DFT results

We ran rev-vdW-DF2 on one In atom on suspended single-layer 1H-TaS2 containing one Ta vacancy (transition-state structure for through-plane migration across the sheet) (remark: the highest hop lies on one face, not in the crossing) and found that its d⊥ from the sheet mid-plane is 3.36 Å, its Bader charge on the In atom is 0.73 e, its Hirshfeld magnetic moment of In is 0.04 Bohr magnetons, its net spin moment is 0.28 Bohr magnetons, its nearest-neighbour In–S distance is 2.68 Å and its sheet deformation energy is 0.41 eV.
We ran r2SCAN+rVV10 on one Co atom on a free-standing graphene membrane with a N-substituted one-ring nanopore (6 C atoms missing, 6 rim atoms replaced by N) (adsorbed state, relaxed) (remark: this method missed its lab check) and found that its d⊥ from the sheet mid-plane is 0.00 Å.
We ran r2SCAN+rVV10 on one Al atom on substrate-free monolayer 1H-WSe2 with a W-centred vacancy complex that includes all six Se neighbours, three from each face (adsorbed state, relaxed) (remark: this method missed its lab check) and found that its d⊥ from the sheet mid-plane is 0.00 Å.
We ran r2SCAN+rVV10 on isolated Li atom on substrate-free 1T-HfSe2 single layer with a cross-layer Se vacancy pair on nearest-neighbour top and bottom sites (transition-state structure for through-plane migration across the sheet) and found that its d⊥ from the sheet mid-plane is 0.00 Å, its Bader charge on the Li atom is 0.89 e, its nearest-neighbour Li–Hf distance is 2.90 Å and its sheet deformation energy is 0.86 eV.